DFT results

| Compound | Space group | System | Method | Result |
|---|---|---|---|---|
| orthorhombic BaPbHfZrO6 | #47 | - | r²SCAN | longest Pb–neighbour distance in the first coordination sphere 2.948 angstrom |
| orthorhombic Cs2PbO3 | #63 | (001) biaxial strain, ε = +3% | GGA-PBEsol | longest Pb–neighbour distance in the first coordination sphere 2.198 angstrom; ε_⊥ (normal to the (001) plane) -1.292 % |
| orthorhombic Pb3ZrTi2O9 | #65 | - | r²SCAN | longest Pb–neighbour distance in the first coordination sphere 3.054 angstrom |